Simulation summary

With DFT (PBEsol), we obtain for AuLaS2 in R-3m a static dielectric constant of 10.7.